Computed values

Compound, System, Theory, Remark, Energy of the proposed path's top relative to the gas-phase reactant [eV]
reaction MoH2Cp2* → MoHCp2* + H* on Mo(321) precovered with 10.8 O per nm², A = 1.67 nm², rev-vdW-DF2, "this method missed its lab check on clean surfaces' barriers; no saddle, as the path falls straight to the products; the top lies below the separated reactants or products", -1.53
reaction CoCp(CO)2* → CoCp(CO)* + CO* on Co/Si-terminated CoSi(100) precovered with 2.6 N(CH3)2 per nm², A = 1.56 nm², r2SCAN+rVV10//rev-vdW-DF2, "the same calculation in rev-vdW-DF2 missed its lab check on clean surfaces' barriers; no saddle, as the path falls straight to the products; the slab's lower magnetic state isn't used", -1.76